| crystal | space group | method | computed Eg^SOC [eV] | measured |
|---|---|---|---|---|
| Zr₂Nb₄Au₃C₃ | #15 | r²SCAN | 0.00 | - |
| YGaI | #164 | HSE06 | 0.00 | - |
| Pa₄CmO₁₀ | #166 | r²SCAN | 0.00 | - |
| Ir₂Zn₃Sn₂ | #194 | r²SCAN | 0.00 | - |
| TaW₂ | #139 | r²SCAN | 0.00 | - |
| Y2ScPt7P3 | I-4m2 | HSE06 | 0.00 | - |
| CsPa₂O₆ | #227 | r²SCAN | 0.00 | - |
| Na₃CmCl₆ | #146 | r2SCAN+rVV10 | 3.62 | - |
| Ca₃TaNb₃N₈ | #166 | HSE06 | 0.00 | - |
| HfTa₃Ga₂ | #42 | r²SCAN | 0.00 | - |
| Pd₄Pt₂In | #12 | r²SCAN | 0.00 | - |
| TlCuSn2S4 | Cmcm | r²SCAN | 0.00 | - |
| Hf₃FeRu₄ | #123 | r²SCAN | 0.00 | - |
| Ag₃BiSe₄ | #12 | HSE06 | 0.00 | - |
| Ta3NiRu2 | Cmmm | r²SCAN | 0.00 | - |
| LaNiRhGaSb | #129 | r²SCAN | 0.00 | - |
| PdPtBi₄ | #14 | r2SCAN+rVV10 | 0.00 | - |
| CaAuSb | #186 | HSE06 | 0.00 | - |
| La₄BiSb₃ | #139 | HSE06 | 0.00 | - |
| U₃Ni₃Sn₄ | #220 | r²SCAN | 0.00 | band gap = 0 eV (Y3Au3Sb4 type, a metal, no gap) |
| SrIr₂Ga₉ | #191 | r²SCAN | 0.00 | - |
| Y₂NiTe | #160 | HSE06 | 0.00 | - |
| Sr2ZnPtO6 | P21/c | r²SCAN | 0.00 | - |
| BaTaSe3 | P63/mmc | HSE06 | 0.00 | - |